Within r2SCAN, an O atom (bonded to 1 In, 1 Ga and 1 Zn; 3.49 Å from the defect) at an O vacancy holding one H (charge +1; as H on metal; the missing O was bonded to 1 In and 2 Zn; nearest metals Zn at 1.8 Å, In at 2.2 Å, Zn at 2.9 Å, Ga at 3.1 Å and Ga at 3.2 Å) in InGaZnO4 in a low-density amorphous state at 5.24 g/cm³ (remark: not checked against measurements; a learned potential made the glass; without the cell's charged background, about 0.2 eV higher per unit of positive charge; with the core hole its sign may differ) is found to have an initial-state O 1s core-level binding energy shift relative to the O average in the defect-free film of -0.24 eV and an initial-state contribution to the O 1s binding energy shift, referenced to the same atom with no defect present of -0.30 eV.